First-principles data

Within r2SCAN, SrCa2Cu9 (#166) (-1% isotropic strain within the (0001) plane) is found to have a strain perpendicular to the (0001) plane of 0.865 %. Within r2SCAN, BaGe7P12 (#148) (+2% isotropic strain within the (0001) plane) is found to have a strain perpendicular to the (0001) plane of -0.964 %. V2GaC (P63/mmc) (-1% biaxial strain in the (0001) plane) was studied in r2SCAN, where its strain perpendicular to the (0001) plane equals 0.774 %. Within r2SCAN, alpha-Li3N (-2% isotropic strain within the (0001) plane) is found to have a strain perpendicular to the (0001) plane of 0.177 %. Within r2SCAN, HfNi6Ge6 (P6/mmm) (+1.5% biaxial strain in the (0001) plane) is found to have a strain perpendicular to the (0001) plane of -0.761 %. Within HSE06+D3, ZnIn2Se4 (R3m) (+2% biaxial strain in the (0001) plane) is found to have a strain perpendicular to the (0001) plane of -1.557 %. ordered Hf0.2Ti0.8S2 (#164) (-1.5% isotropic strain within the (0001) plane) was studied in r2SCAN+D3(BJ), where its strain perpendicular to the (0001) plane equals 0.629 %. ordered In0.5Ga0.5S0.5Se0.5 (#160) (+0.8% isotropic strain within the (0001) plane) was studied in HSE06+D3, where its strain perpendicular to the (0001) plane equals -0.402 %. Within PBEsol, PrNi5 (#191) (+1.6% isotropic strain within the (0001) plane) is found to have a strain perpendicular to the (0001) plane of -0.878 %. ordered Si0.25Ge0.75 (#156) (-1.5% isotropic strain within the (0001) plane) was studied in r2SCAN, where its strain perpendicular to the (0001) plane equals 0.473 %. Within r2SCAN, SnPbSi4CGe5 (#146) (+1.6% isotropic strain within the (0001) plane) is found to have a strain perpendicular to the (0001) plane of -0.542 %. TiW2CrN4 (#156) (-2.4% isotropic strain within the (0001) plane) was studied in r2SCAN, where its strain perpendicular to the (0001) plane equals 1.100 %. Within r2SCAN, YNi4B (#191) (+1% isotropic strain within the (0001) plane) is found to have a strain perpendicular to the (0001) plane of -0.648 %. Within r2SCAN, WMoSi3C5 (R3m) (-3% biaxial strain in the (0001) plane) is found to have a strain perpendicular to the (0001) plane of 1.395 %. MgPb3Sn2S6 (#156) (-0.5% isotropic strain within the (0001) plane) was studied in r2SCAN, where its strain perpendicular to the (0001) plane equals 0.472 %. Within r2SCAN, BaIrGeO6 (#149) (+1% isotropic strain within the (0001) plane) is found to have a strain perpendicular to the (0001) plane of -0.947 %. LaTlSeTe (P-6m2) (-1.6% biaxial strain in the (0001) plane) was studied in HSE06, where its strain perpendicular to the (0001) plane equals 1.281 %. Within HSE06+D3, MoS2 (P-6m2) (-1.5% biaxial strain in the (0001) plane) is found to have a strain perpendicular to the (0001) plane of 0.425 %. La3CuSnSe7 (#173) (+2% isotropic strain within the (0001) plane) was studied in r2SCAN, where its strain perpendicular to the (0001) plane equals -2.086 %. Within HSE06, Zn3InAlSe6 (#146) (+3% isotropic strain within the (0001) plane) is found to have a strain perpendicular to the (0001) plane of -1.399 %. Within PBEsol, Pu2Co (#189) (+1.2% isotropic strain within the (0001) plane) is found to have a strain perpendicular to the (0001) plane of -2.083 %. Hf3SSe2Te3 (#156) (-1.6% isotropic strain within the (0001) plane) was studied in r2SCAN+rVV10, where its strain perpendicular to the (0001) plane equals 0.935 %. Within r2SCAN+D3(BJ), Hf2SnS4Se2 (#156) (+0.75% isotropic strain within the (0001) plane) is found to have a strain perpendicular to the (0001) plane of -0.402 %. Within rev-vdW-DF2, GeSb2S4 (#160) (-0.8% isotropic strain within the (0001) plane) is found to have a strain perpendicular to the (0001) plane of 0.950 %. Ni5Cu (#187) (+1.5% isotropic strain within the (0001) plane) was studied in PBEsol, where its strain perpendicular to the (0001) plane equals -1.064 %. Within r2SCAN, PtNi7 (#187) (+1.2% isotropic strain within the (0001) plane) is found to have a strain perpendicular to the (0001) plane of -0.909 %. In4NPSb2 (#160) (-3% isotropic strain within the (0001) plane) was studied in r2SCAN, where its strain perpendicular to the (0001) plane equals 2.051 %. Au2AgIn2Sn (#160) (-2.4% isotropic strain within the (0001) plane) was studied in r2SCAN, where its strain perpendicular to the (0001) plane equals 3.163 %. ordered Ge0.125Si0.875 (#166) (+0.8% isotropic strain within the (0001) plane) was studied in r2SCAN, where its strain perpendicular to the (0001) plane equals -0.318 %. Mg2HfBiO6 (#146) (-1.2% isotropic strain within the (0001) plane) was studied in r2SCAN, where its strain perpendicular to the (0001) plane equals 1.001 %. AgNiS2 (#194) (+2.25% isotropic strain within the (0001) plane) was studied in r2SCAN, where its strain perpendicular to the (0001) plane equals -0.948 %. Within PBEsol, YAuO2 (#194) (+1% isotropic strain within the (0001) plane) is found to have a strain perpendicular to the (0001) plane of -0.682 %.